DFT results

According to HSE12s, a sheet of Zr3TaSe8 has a density of states N(E) averaged over approximately E_F ± 0.4 eV of 0.284 states/eV per atom.

According to ωB97X, a neutral missing O atom (v(O)) (site 4 of 4) in BaPbTi2O6 (Amm2) (supercell size: 30 atoms) (remark: doubtful) has a theoretical max. energy gap near E_F of 5.506 eV.

According to DFT-HSE06, a neutral Si vacancy (site 2 of 2) in ZrTiPt2Si2 (P-4m2) (48-atom cell) has an average nearest-neighbor outward relaxation at the defect site of 0.108 Å and a largest host-atom relaxation distance of 0.132 Å.

At the DFT (LDA) level, the (100) surface of Li2WO4-IV (C2/c) (9.8 Å film) (remark: doubtful: it includes the strain energy of another functional's geometry) shows a surface energy σ of 0.42 J/m².

At the SevenNet-0 (machine-learned potential) level, a neutral Mg-on-Sb antisite (Mg(Sb)) in Mg7Sb (P-6m2) (48-atom host supercell, Mg-rich regime) shows an E_f of -0.02 eV.

According to DFT-r2SCAN, the (110) surface of CoPtCu2 (P4mm) (7.5 Å film) has a density of states N(E) averaged over approximately E_F ± 0.2 eV of 0.595 states/eV per atom, a spin polarization near the Fermi level of -36.93 % and a highest spin magnetic moment among all atomic sites of 2.119 μB.

According to PBEsol+DMFT, Hf4Fe(100) (I4/m) (3.8 Å thin film) has a largest long-lived d-shell local moment in the paramagnetic state of 1.964 μB, a maximum equal-time d-shell moment of 2.398 μB and an effective mass enhancement of 2.952.

At the DFT-r2SCAN level, EuHgGeSe4 (Ama2) shows a theoretical HOMO-LUMO gap of 0.129 eV.

According to PET-OMat-S+D3(BJ) (machine-learned potential), a substitutional Cd impurity at the Ga site (Cd(Ga)) (site 1 of 2) in InGaSe2 (R3m) (1/8 substitution) has a substitution energy E_sub of 0.71 eV.

At the r2SCAN+rVV10 level, Mo2S3Te (Pmc21) (remark: doubtful) shows an effective mass of electrons of 0.63 m_e.

At the HISS level, Sn3Ge4 (P1) shows a density of states N(E) averaged over approximately E_F ± 0.4 eV of 0.032 states/eV per atom.

At the SevenNet-0 (machine-learned potential) level, SrCa4O5 (C2/m) (remark: without LO-TO splitting) shows a highest phonon wavenumber at q = 0 (without LO–TO splitting) of 433 cm-1.